First-principles data

DD-RSH-CAM run on C2H8ZnN2O4Te2 (P2_1/c, monoclinic), 8 GPa finished: calculated electronic band gap = 3.79 eV
MACE-MPA-0 (machine-learned potential) run on Ga4NAs2Sb (R3m, rhombohedral) (remark: without LO-TO splitting) finished: ω_max(Γ) = 528 cm^-1
HSE12 run on PbSnS2 (P-1, triclinic) finished: calculated direct band gap = 1.665 eV
TM run on Sr2Pd3CuBi4 (P-4m2, tetragonal) finished: average DOS within approximately ±0.2 eV of the Fermi level = 0.456 states/eV per atom
GGA-PBEsol run on Cu6InSn (P-6m2, hexagonal) finished: average DOS within approximately ±0.2 eV of the Fermi level = 0.290 states/eV per atom
WC run on NiAg6 (I4/mmm, tetragonal) (remark: doubtful: the average over energy may be far from the value at the Fermi level itself, and can even change the other way) finished: average DOS within approximately ±0.2 eV of the Fermi level = 0.428 states/eV per atom
vdW-DF-C09 run on TiNi4Pt5 (P4/mmm, tetragonal) finished: average DOS within approximately ±0.2 eV of the Fermi level = 1.426 states/eV per atom, near-EF spin polarization = -32.33 %, largest local spin magnetic moment μ_spin = 0.644 μ_B
GGA-PBEsol run on Y2P (P4/nmm, tetragonal) finished: softest optical mode frequency at q = 0 (negative if unstable) = 101.2 cm^-1
r²SCAN run on ordered Mg0.25Zn0.75Ni (P4/mmm, tetragonal), using the MgPd4Zn3 cell parameters finished: bulk modulus B0 = 55 GPa
HSE06 run on La4VP2Se (P2/m, monoclinic) (remark: not the ground state) finished: atomic volume = 28.7 Å³/atom
PET-OMat-S (machine-learned potential) run on BaGe3Te4 (Pm), -0.75% biaxial strain in the (100) plane finished: strain energy Es = 0.535 meV per atom, avg. in-plane stress (+ = tension) = -0.344 GPa
GGA-PBEsol run on Mn2CuCoSe4 (P-42m, tetragonal) (remark: doubtful) finished: ΔEf = -0.24 eV per atom